First-principles data

formula & space group & functional & V/N [A^3/atom] \\
\hline
tetragonal ZnCd$_{2}$HgTe$_{4}$ & P$\bar{4}$2m, No. 111 & MACE-MPA-0 (machine-learned potential) & 35.0 \\
half-Heusler LiMgN & - & WC & 10.5 \\
hexagonal Ba$_{5}$P$_{3}$ & P6$_{3}$/mcm, No. 193 & r²SCAN & 35.8 \\
monoclinic Y$_{6}$SiTe$_{3}$S$_{2}$ & C2/m, No. 12 & r²SCAN & 25.9 \\
orthorhombic SiGe & Fmmm, No. 69 & PET-MAD-S 1.6 (machine-learned potential) & 22.6 \\
Ba3Se2Po & P-3m1 & PET-MAD-S 1.6+D3(BJ) (machine-learned potential) & 38.7 \\
Y2CI2 & R-3m & PET-OMAD-S+D3(BJ) (machine-learned potential) & 24.6 \\
trigonal HgZn$_{2}$S$_{3}$ & P3m1, No. 156 & HSE06 & 21.8 \\
monoclinic CuInGeSe$_{4}$ & C2, No. 5 & PBEsol & 24.9 \\
monoclinic CdGeAs$_{2}$ & Cm, No. 8 & PET-OMAD-S (machine-learned potential) & 25.7 \\
monoclinic YLuSb$_{2}$O$_{8}$ & C2, No. 5 & SevenNet-0 (machine-learned potential) & 12.5 \\
orthorhombic CuCd$_{2}$GaSe$_{4}$ & Fmm2, No. 42 & r²SCAN & 25.2 \\
trigonal NaLiNiO$_{2}$ & P3m1, No. 156 & r²SCAN & 10.4 \\
WSi2O6 & C2/c & PBEsol & 11.4 \\
tetragonal Zr$_{2}$Co$_{2}$Al & P4/mbm, No. 127 & r²SCAN & 15.9 \\
monoclinic TiZrNiSi$_{3}$ & Pm, No. 6 & r²SCAN & 15.1 \\